DFT results

[LAK on r2SCAN geometries] Ga-Zn-O in the amorphous phase (Ga:Zn at. ratio 2:1), O atom (bonded to 2 Ga and 1 Zn; 3.87 Å from the defect) at an O vacancy with one H 2.6 Å away (charge -1; as H on metal; the missing O was bonded to 3 Ga; the metals nearest to the vacant site are Ga at 1.4 Å, Ga at 1.6 Å, Ga at 2.2 Å, Ga at 3.4 Å and Zn at 3.4 Å) (remark: such values missed their lab check; a learned potential made the glass; metals trap two of the electrons): quadrupole coupling C_Q of ¹⁷O = 4.84 MHz
[LAK on r2SCAN geometries] In-Ga-O in the amorphous phase (In:Ga at. ratio 1:2), O atom (bonded to 2 In and 2 Ga; to 2 In and 1 Ga without the defect; 3.27 Å from the defect) at interstitial H (charge -1; as H on metal; nearest metals Ga at 1.7 Å, In at 1.9 Å, Ga at 3.0 Å, Ga at 3.3 Å and In at 3.3 Å) (remark: such values missed their lab check; a learned potential made the glass; usually not the lowest form at this charge): quadrupole coupling C_Q of ¹⁷O = 2.87 MHz
[HSE06 on r2SCAN geometries] Ga-Zn-O in the amorphous phase (Ga:Zn at. ratio 5:1), O atom (bonded to 3 Ga; 3.00 Å from the defect) at an O vacancy (charge +2; the missing O was bonded to 3 Ga; nearest metals Ga at 2.1 Å, Ga at 2.6 Å, Ga at 2.7 Å, Ga at 2.9 Å and Ga at 3.8 Å) (remark: such values missed their lab check; a learned potential made the glass; includes a lasting rearrangement of the glass): quadrupole coupling C_Q of ¹⁷O = 4.46 MHz
[LAK on r2SCAN geometries] amorphous In-Ga-Zn oxide (In:Ga:Zn = 1:4:1), O atom (bonded to 3 Ga and 1 Zn; to 3 Ga without the defect; 3.20 Å from the defect) at an O vacancy holding two H (charge +2; as one H on metal and a hydroxyl; the missing O was bonded to 1 In, 1 Ga and 1 Zn; nearest metals Ga at 2.1 Å, Zn at 2.2 Å, In at 2.7 Å, Ga at 2.8 Å and Zn at 3.1 Å) (remark: such values missed their lab check; a learned potential made the glass): quadrupole coupling C_Q of ¹⁷O = -2.54 MHz
[r2SCAN with semicore states] amorphous phase of In-Ga-Zn-O with 4:1:1 cation stoichiometry, O atom (bonded to 4 In at 2.06 to 2.23 Å), pristine structure from quench run 6 (remark: such values missed their lab check; a learned potential made the glass): quadrupole coupling C_Q of ¹⁷O = 2.20 MHz
[r2SCAN meta-GGA] amorphous In-Ga oxide (In:Ga = 3:1), O atom (bonded to 2 In and 2 Ga; 3.38 Å from the defect) at an O vacancy (charge +2; the missing O was bonded to 2 In and 1 Ga; nearest metals In at 2.3 Å, Ga at 2.3 Å, In at 2.4 Å, Ga at 3.2 Å and In at 3.4 Å) (remark: such values missed their lab check; a learned potential made the glass; includes a lasting rearrangement of the glass): quadrupole coupling C_Q of ¹⁷O = 2.00 MHz, field-gradient asymmetry η = 0.68
[LAK on r2SCAN geometries] In-Ga-O in the amorphous phase (In:Ga at. ratio 2:1), O atom (bonded to 2 In and 1 Ga; to 3 In and 1 Ga without the defect; 3.68 Å from the defect) at an O vacancy holding two H (charge +2; as one H on metal and a hydroxyl; the missing O was bonded to 2 In and 1 Ga; nearest metals Ga at 1.9 Å, In at 2.2 Å, In at 2.2 Å, In at 3.4 Å and In at 3.7 Å) (remark: such values missed their lab check; a learned potential made the glass): quadrupole coupling C_Q of ¹⁷O = 4.00 MHz
[LAK on r2SCAN geometries] In-Ga-O in the amorphous phase (In:Ga at. ratio 1:1), O atom (bonded to 3 In and 1 Ga; 3.72 Å from the defect) at an O vacancy (charge +2; the missing O was bonded to 3 In and 1 Ga; nearest metals In at 2.3 Å, Ga at 2.4 Å, In at 2.6 Å, In at 2.8 Å and In at 3.8 Å) (remark: such values missed their lab check; a learned potential made the glass): quadrupole coupling C_Q of ¹⁷O = 3.76 MHz
[HSE06 on r2SCAN geometries] melt-quenched amorphous InGaZnO4 (quench rate 270 K/ps), O atom (bonded to 1 In, 1 Ga and 1 Zn; 2.97 Å from the defect) at an O vacancy holding one H (charge -1; as H on metal; the missing O was bonded to 1 In, 1 Ga and 2 Zn; nearest metals Ga at 1.7 Å, Zn at 1.9 Å, In at 2.1 Å, Zn at 2.2 Å and Zn at 3.4 Å) (remark: such values missed their lab check; a learned potential made the glass; metals trap two of the electrons, and in HSE06 such forms are almost never as stable as charge +1): quadrupole coupling C_Q of ¹⁷O = 4.09 MHz
[LAK on r2SCAN geometries] amorphous phase of In-Ga-Zn-O with 1:1:4 cation stoichiometry, O atom (bonded to 1 In, 1 Ga and 1 Zn at 1.82 to 2.10 Å), pristine structure from quench run 6 (remark: such values missed their lab check; a learned potential made the glass): quadrupole coupling C_Q of ¹⁷O = 5.25 MHz
[LAK on r2SCAN geometries] In-Zn-O in the amorphous phase (In:Zn at. ratio 5:1), O atom (bonded to 4 In; 2.98 Å from the defect) at interstitial H (charge -1; as H on metal; nearest metals In at 1.8 Å, In at 2.1 Å, In at 2.8 Å, In at 3.1 Å and In at 3.2 Å) (remark: such values missed their lab check; a learned potential made the glass; usually not the lowest form at this charge): quadrupole coupling C_Q of ¹⁷O = 1.67 MHz
[LAK on r2SCAN geometries] amorphous phase of In-Ga-Zn-O with 3:2:1 cation stoichiometry, O atom (bonded to 2 In and 2 Zn at 1.91 to 2.28 Å), pristine structure from quench run 5 (remark: such values missed their lab check; a learned potential made the glass): quadrupole coupling C_Q of ¹⁷O = 2.80 MHz
[r2SCAN meta-GGA] amorphous-phase In2O3, O atom (bonded to 4 In; 2.50 Å from the defect) at interstitial H (charge +1; as a hydroxyl; nearest metals In at 2.4 Å, In at 2.7 Å, In at 2.7 Å, In at 2.8 Å and In at 2.8 Å) (remark: such values missed their lab check; a learned potential made the glass): quadrupole coupling C_Q of ¹⁷O = -3.05 MHz, field-gradient asymmetry η = 0.55
[r2SCAN meta-GGA] amorphous phase of In-Ga-Zn-O with 1:2:1 cation stoichiometry, O atom (bonded to 2 Ga and 1 Zn; 2.64 Å from the defect) at an O vacancy holding one H (charge -1; as H on metal; the missing O was bonded to 1 In and 2 Ga; nearest metals Ga at 1.9 Å, Ga at 1.9 Å, Zn at 3.0 Å, Ga at 3.1 Å and Ga at 3.2 Å) (remark: such values missed their lab check; a learned potential made the glass; it may ionize in a larger cell; metals trap two of the electrons, and in HSE06 such forms are almost never as stable as charge +1; includes a lasting rearrangement of the glass): quadrupole coupling C_Q of ¹⁷O = 5.19 MHz, field-gradient asymmetry η = 0.25
[r2SCAN meta-GGA] In-Zn-O in the amorphous phase (In:Zn at. ratio 1:2), O atom (bonded to 3 In and 1 Zn; to 3 In and 2 Zn without the defect; 3.20 Å from the defect) at an O vacancy (charge 0; the missing O was bonded to 3 In and 2 Zn; nearest metals Zn at 1.6 Å, In at 1.9 Å, In at 2.4 Å, Zn at 2.4 Å and In at 2.7 Å) (remark: such values missed their lab check; a learned potential made the glass; includes a lasting rearrangement of the glass): quadrupole coupling C_Q of ¹⁷O = 2.08 MHz, field-gradient asymmetry η = 0.08
[r2SCAN meta-GGA] amorphous phase of In-Ga-Zn-O with 2:3:1 cation stoichiometry, O atom (bonded to 2 Ga and 1 Zn; 3.05 Å from the defect) at an O vacancy holding two H (charge +2; as one H on metal and a hydroxyl; the missing O was bonded to 1 In, 2 Ga and 1 Zn; nearest metals Ga at 1.8 Å, Ga at 2.3 Å, In at 2.4 Å, Zn at 2.8 Å and Ga at 3.4 Å) (remark: such values missed their lab check; a learned potential made the glass; the sign means little, as η is near 1): quadrupole coupling C_Q of ¹⁷O = 4.12 MHz, field-gradient asymmetry η = 0.90
[LAK on r2SCAN geometries] amorphous phase of In-Ga-Zn-O with 1:1:2 cation stoichiometry, O atom (bonded to 1 In, 1 Ga and 2 Zn; to 1 In, 1 Ga and 1 Zn without the defect; 2.58 Å from the defect) at an O vacancy holding one H (charge -1; as H on metal; the missing O was bonded to 1 Ga and 2 Zn; nearest metals Zn at 1.6 Å, Ga at 1.7 Å, Zn at 2.1 Å, Zn at 3.2 Å and Ga at 3.3 Å) (remark: such values missed their lab check; a learned potential made the glass; it may ionize in a larger cell; metals trap two of the electrons, and in HSE06 such forms are almost never as stable as charge +1; the sign means little, as η is near 1): quadrupole coupling C_Q of ¹⁷O = -2.96 MHz
[HSE06 on r2SCAN geometries] amorphous In-Ga oxide (In:Ga = 1:5), O atom (bonded to 1 In and 2 Ga; to 1 In and 3 Ga without the defect; 3.28 Å from the defect) at interstitial H (charge +1; as a hydroxyl; nearest metals Ga at 2.4 Å, Ga at 2.6 Å, Ga at 2.9 Å, Ga at 2.9 Å and In at 3.1 Å) (remark: such values missed their lab check; a learned potential made the glass; includes a lasting rearrangement of the glass): quadrupole coupling C_Q of ¹⁷O = 3.86 MHz
[LAK on r2SCAN geometries] amorphous phase of In-Ga-Zn-O with 5:1:6 cation stoichiometry, O atom (bonded to 2 In and 2 Zn; 3.37 Å from the defect) at an O vacancy (charge +2; the missing O was bonded to 1 In and 2 Zn; nearest metals In at 2.2 Å, Zn at 2.7 Å, Zn at 2.8 Å, Zn at 2.8 Å and Zn at 3.0 Å) (remark: such values missed their lab check; a learned potential made the glass; includes a lasting rearrangement of the glass): quadrupole coupling C_Q of ¹⁷O = 1.67 MHz
[r2SCAN with semicore states] In-Zn-O in the amorphous phase (In:Zn at. ratio 2:1), O atom (bonded to 2 In and 1 Zn at 2.03 to 2.11 Å), pristine structure from quench run 3 (remark: such values missed their lab check; a learned potential made the glass): quadrupole coupling C_Q of ¹⁷O = 5.27 MHz
[HSE06 on r2SCAN geometries] Ga-Zn-O in the amorphous phase (Ga:Zn at. ratio 1:2), O atom (bonded to 1 Ga and 2 Zn; 2.35 Å from the defect) at interstitial H (charge +1; as a hydroxyl; nearest metals Ga at 2.5 Å, Zn at 2.6 Å, Zn at 2.7 Å, Ga at 2.8 Å and Zn at 3.0 Å) (remark: such values missed their lab check; a learned potential made the glass; includes a lasting rearrangement of the glass; the sign means little, as η is near 1): quadrupole coupling C_Q of ¹⁷O = -4.09 MHz
[r2SCAN meta-GGA] amorphous Ga2O3, O atom (bonded to 3 Ga; 3.04 Å from the defect) at an O vacancy (charge 0; the missing O was bonded to 3 Ga; nearest metals Ga at 1.4 Å, Ga at 1.7 Å, Ga at 2.3 Å, Ga at 3.0 Å and Ga at 3.6 Å) (remark: such values missed their lab check; a learned potential made the glass): quadrupole coupling C_Q of ¹⁷O = 6.13 MHz, field-gradient asymmetry η = 0.45
[HSE06 on r2SCAN geometries] Ga-Zn-O in the amorphous phase (Ga:Zn at. ratio 1:1), O atom (bonded to 2 Ga and 2 Zn; to 2 Ga and 1 Zn without the defect; 3.68 Å from the defect) at interstitial H (charge -1; as a hydroxyl; nearest metals Zn at 2.3 Å, Zn at 2.4 Å, Ga at 2.6 Å, Zn at 2.9 Å and Ga at 2.9 Å) (remark: such values missed their lab check; a learned potential made the glass; metals trap two of the electrons; includes a lasting rearrangement of the glass; the sign means little, as η is near 1): quadrupole coupling C_Q of ¹⁷O = 3.78 MHz
[r2SCAN meta-GGA] In-Zn-O in the amorphous phase (In:Zn at. ratio 1:5), O atom (bonded to 4 Zn; 2.78 Å from the defect) at an O vacancy (charge 0; the missing O was bonded to 1 In and 3 Zn; nearest metals Zn at 1.6 Å, Zn at 2.1 Å, Zn at 2.3 Å, In at 2.6 Å and Zn at 3.3 Å) (remark: such values missed their lab check; a learned potential made the glass): quadrupole coupling C_Q of ¹⁷O = 2.13 MHz, field-gradient asymmetry η = 0.83
[r2SCAN meta-GGA] amorphous phase of In-Ga-Zn-O with 1:3:6 cation stoichiometry, O atom (bonded to 1 In and 3 Zn; 3.41 Å from the defect) at interstitial H (charge +1; as a hydroxyl; nearest metals Zn at 2.4 Å, Zn at 2.4 Å, Zn at 2.5 Å, In at 2.8 Å and Ga at 2.8 Å) (remark: such values missed their lab check; a learned potential made the glass; includes a lasting rearrangement of the glass): quadrupole coupling C_Q of ¹⁷O = -3.46 MHz, field-gradient asymmetry η = 0.48